First-principles data

## m-hafnia, Sn substitutional on Hf adjacent to N at an interstitial site, charge +3
r²SCAN results
atoms-in-molecules (AIM) charge of one hafnium atom 3.7 Å from the defect's center: 2.64 e